DFT results

Within r2SCAN+D3(BJ)+SOC, trigonal Sc-Au-Ag-Ga compound ScAu2AgGa2 [P-3m1, No. 164] is found to have a DOS near EF (about ±0.2 eV) of 0.432 states/eV per atom. Within r2SCAN meta-GGA, orthorhombic ordered Cd0.6Hg0.4Te [Imm2, No. 44] is found to have a ρ of 6.466 g/cc, an average distance from each atom to its closest neighbor of 2.840 Å, a unit-cell parameter a of 4.646 Å, a cell length b of 23.20 Å, a c of 6.560 Å and a mean distance between the mercury site and the 4 closest atoms of 2.846 Å. GaAlSeS [P3m1] was studied in GW (G0W0@r2SCAN), where its theoretical electronic band gap equals 2.48 eV. Au3In [Pm-3m] was studied in r2SCAN meta-GGA, where its DOS near EF (about ±0.2 eV) equals 0.298 states/eV per atom, its average band velocity magnitude at EF equals 12.48 10⁵ m/s, its Hill-averaged shear modulus GH equals 14.39 GPa, its Hill-averaged Young's modulus equals 41.62 GPa, its elastic constant C11 equals 143.8 GPa and its elastic constant C12 equals 121.1 GPa. Within DFT (PBEsol), Y2TiNbGe2 [P-4m2] is found to have an enthalpy of formation of -0.73 eV per atom. Within HSE06 hybrid DFT, rhombohedral barium scandium bismuth oxide (Ba2ScBiO6) [R-3, No. 148] (remark: doubtful) is found to have an enthalpy of formation of -2.48 eV per atom. tetragonal beryllium zinc selenide (BeZnSe2) [I-42d, No. 122] was studied in r2SCAN meta-GGA, where its static dielectric constant ε0 equals 8.7. cubic gadolinium scandium oxide (Gd3ScO) [Pm-3m, No. 221] (-2.4% isotropic strain within the (001) plane) was studied in HISS (remark: not the ground state), where its magnetization M equals 4.96 μB/atom.